Computed values

compound & case & functional & remark & n-type Schottky barrier shift at the top interface with respect to the stoichiometric case [eV] \\
\hline
short-circuited metal-insulator-metal stack (metal: Mo(110), insulator: wurtzite Al0.67Sc0.33N(0001)) & 8 cation planes thick, ordered alloy with zigzag chains of the rarer cation, bcc Mo strained to fit the film, abrupt single-domain model, with 1 N removed and 1 O added for each outermost cation at its top interface, polarized away from the top interface & PBEsol on r²SCAN+rVV10 geometries & not checked against measurements & -0.05 \\